With HSE06, we obtain for double perovskite PtNiLa<sub>2</sub>O<sub>6</sub> a theoretical largest gap near E<sub>F</sub> of 3.406 eV, a theoretical energy gap between occupied and unoccupied states of 3.406 eV and a maximum site-projected spin moment of 1.718 Bohr magnetons. Calculations on a cadmium-on-zinc substitution (Cd<sub>Zn</sub>) in rock-salt ZnO (Fm-3m) (1 in 16) with DD-RSH-CAM yield a theoretical largest gap near E<sub>F</sub> of 3.645 eV and a theoretical energy gap between occupied and unoccupied states of 3.645 eV. Experiment gives undoped ZnO (P63mc) a band gap of 3.3 eV (298 K). Calculations on a neutral missing oxygen atom (V<sub>O</sub>) (site 2 of 2) in InScO<sub>3</sub> (R3) (40-atom cell) with HSE06 yield a theoretical largest gap near E<sub>F</sub> of 3.378 eV and a theoretical energy gap between occupied and unoccupied states of 3.378 eV. With HSE06, we obtain for a tellurium-on-selenium substitution (Te<sub>Se</sub>) (next to 3 Ag, 1 Bi and 2 Sb) in BiAg<sub>2</sub>SbSe<sub>4</sub> (Imma) (1 in 16) a theoretical largest gap near E<sub>F</sub> of 0.623 eV and a theoretical energy gap between occupied and unoccupied states of 0.623 eV. Calculations on a neutral Pb vacancy in La2PbCl2 (P-3m1) (30-atom cell) with HSE06+D3(BJ) (remark: doubtful: the moment doesn't fit the electron count, so bands are partly filled on this k-mesh) yield a theoretical largest gap near E<sub>F</sub> of 0.451 eV, a theoretical energy gap between occupied and unoccupied states of 0.000 eV, a M<sub>tot</sub> per cell of 0.500 Bohr magnetons and a maximum site-projected spin moment of 0.037 Bohr magnetons. Calculations on Pt<sub>2</sub>Sn<sub>2</sub>S<sub>7</sub>Te (Cm) with MS2 yield a theoretical largest gap near E<sub>F</sub> of 0.725 eV and a theoretical energy gap between occupied and unoccupied states of 0.725 eV. With DD-r2SCANH, we obtain for BaReF6 (R-3m) a theoretical largest gap near E<sub>F</sub> of 6.950 eV, a theoretical energy gap between occupied and unoccupied states of 6.950 eV and a maximum site-projected spin moment of 1.854 Bohr magnetons. With HSE06, we obtain for the neutral hydrogen interstitial (H<sub>i</sub>) in åkermanite-type CoBa<sub>2</sub>Ge<sub>2</sub>O<sub>7</sub> (24-atom cell) a theoretical largest gap near E<sub>F</sub> of 2.195 eV, a theoretical energy gap between occupied and unoccupied states of 2.195 eV, a M<sub>tot</sub> per cell of 5 Bohr magnetons and a maximum site-projected spin moment of 2.598 Bohr magnetons. Calculations on a neutral Al vacancy in In3Al2N5 (Imm2) (30-atom cell) with r2SCAN+rVV10 yield a theoretical largest gap near E<sub>F</sub> of 0.263 eV and a theoretical energy gap between occupied and unoccupied states of 0.263 eV. Measurements on Al0.40In0.60N (alloy, P63mc) find an optical gap of 2.3 eV (film, 298 K, apparent gap, high residual carrier concentration, optical transmittance). With GW (G₀W₀@PBE), we obtain for Zn substituting for Hg in Cd2HgS3 (Cc) (1 in 6) a theoretical largest gap near E<sub>F</sub> of 1.012 eV and a theoretical energy gap between occupied and unoccupied states of 1.012 eV. Calculations on Ba3PAs (Cmmm) with HSEsol yield a theoretical largest gap near E<sub>F</sub> of 0.544 eV and a theoretical energy gap between occupied and unoccupied states of 0.544 eV. With revTPSS, we obtain for neutral antisite zinc on the mercury sublattice (Zn<sub>Hg</sub>) in Zn<sub>2</sub>HgMgTe<sub>4</sub> (P3m1) (32-atom cell) a theoretical largest gap near E<sub>F</sub> of 0.842 eV and a theoretical energy gap between occupied and unoccupied states of 0.842 eV. With TASK, we obtain for an erbium-on-tungsten substitution (Er<sub>W</sub>) in scheelite-type WBaO<sub>4</sub> (I4<sub>1</sub>/a) (1 in 4) a theoretical largest gap near E<sub>F</sub> of 3.133 eV and a theoretical energy gap between occupied and unoccupied states of 0.374 eV. With LAK, we obtain for a neutral missing silicon atom (V<sub>Si</sub>) in antifluorite Mg<sub>2</sub>Si (48-atom cell) a theoretical largest gap near E<sub>F</sub> of 0.441 eV and a theoretical energy gap between occupied and unoccupied states of 0.000 eV. Measurements on undoped Mg2Si (anti-fluorite, Fm-3m) find a band gap of 0.78 eV. With HSE06, we obtain for neutral antisite tin on the tellurium sublattice (Sn<sub>Te</sub>) (site 7 of 8) in BiSn<sub>2</sub>Sb<sub>3</sub>Te<sub>8</sub> (Cm) (42-atom cell) a theoretical largest gap near E<sub>F</sub> of 0.450 eV and a theoretical energy gap between occupied and unoccupied states of 0.031 eV. With DD-RSH-CAM, we obtain for a silicon-on-antimony substitution (Si<sub>Sb</sub>) in BiNa<sub>2</sub>SbTe<sub>4</sub> (P2/m) (1 in 4) a theoretical largest gap near E<sub>F</sub> of 0.501 eV, a M<sub>tot</sub> per cell of 1 Bohr magnetons and a maximum site-projected spin moment of 0.154 Bohr magnetons. Calculations on Ge substituting for Sb (site 1 of 2) in B5P2AsSb2 (Imm2) (1 in 10) with HSE06 yield a theoretical largest gap near E<sub>F</sub> of 0.924 eV and a theoretical energy gap between occupied and unoccupied states of 0.000 eV. With HSE06, we obtain for a rhenium-on-germanium substitution (Re<sub>Ge</sub>) in pyrite-type GeN<sub>2</sub> (1 in 8) (remark: doubtful) a theoretical largest gap near E<sub>F</sub> of 1.290 eV. With LDA, we obtain for SnPb<sub>4</sub>S<sub>3</sub>Se<sub>2</sub> (Cm) a theoretical largest gap near E<sub>F</sub> of 0.350 eV and a theoretical energy gap between occupied and unoccupied states of 0.350 eV. With mTASK, we obtain for MgCa<sub>2</sub>PAs (Cmc2<sub>1</sub>) a theoretical largest gap near E<sub>F</sub> of 2.625 eV and a theoretical energy gap between occupied and unoccupied states of 2.625 eV. With evGW@r2SCAN, we obtain for an aluminum-on-boron substitution (Al<sub>B</sub>) in BaBF<sub>5</sub> (Pmn2<sub>1</sub>) (1 in 4) a theoretical largest gap near E<sub>F</sub> of 12.15 eV and a theoretical energy gap between occupied and unoccupied states of 12.15 eV. Calculations on a tin-on-selenium substitution (Sn<sub>Se</sub>) (site 2 of 3) in wurtzite-stannite CdCu<sub>2</sub>SiSe<sub>4</sub> (1 in 16) with DD-RSH-CAM yield a theoretical largest gap near E<sub>F</sub> of 0.949 eV and a theoretical energy gap between occupied and unoccupied states of 0.949 eV. With HSE06@PBE, we obtain for an indium-on-aluminum substitution (In<sub>Al</sub>) (site 1 of 2) in AlGa<sub>2</sub>P<sub>3</sub> (P3m1) (1 in 8) a theoretical largest gap near E<sub>F</sub> of 2.201 eV and a theoretical energy gap between occupied and unoccupied states of 2.201 eV. Calculations on a lead-on-zirconium substitution (Pb<sub>Zr</sub>) in ZrSrO<sub>3</sub> (Pnma) (1 in 8) with HSE06 yield a theoretical largest gap near E<sub>F</sub> of 4.412 eV and a theoretical energy gap between occupied and unoccupied states of 4.412 eV.